According to rev-vdW-DF2, the band of the symmetric C-H stretch of CH3 bonded to Si (3 modes per cell) at the reacting site before the step O-SiMe3* + InMe3 → O-InMe2* + SiMe4 (earlier: SiMe3(NMe2) binds at O-H and loses NMe2 as HNMe2) on α-cristobalite SiO2(101) with 4.9 single silanols per nm² (1.6 nm² cell) (remark: such values missed their lab check in r2SCAN+rVV10) has an intensity-weighted mean harmonic frequency of 2931 cm-1.